{"formula": "zinc-blende silicon carbide", "case": "zirconium replacing carbon, charge +2, Zr relaxed off the site, like an interstitial beside a vacancy, no free-carrier scattering, 1e20 defects/cm³", "xc": "PBEsol (partly with r²SCAN force constants) + T-matrix and Boltzmann transport", "remark": "the same calculation in r2SCAN missed its lab check on dopants that give free carriers; the defect's scattering is probably a little low; from a small supercell, whose images affect the defect strongly", "defect contribution to the mean phonon scattering rate at 2 THz [ns⁻¹]": 1.6, "defect contribution to the mean phonon scattering rate at 3 THz [ns⁻¹]": 13, "defect contribution to the mean phonon scattering rate at 4 THz [ns⁻¹]": 120, "defect contribution to the mean phonon scattering rate at 6 THz [ns⁻¹]": 320, "defect contribution to the mean phonon scattering rate at 8 THz [ns⁻¹]": 220, "defect contribution to the mean phonon scattering rate at 12 THz [ns⁻¹]": 220}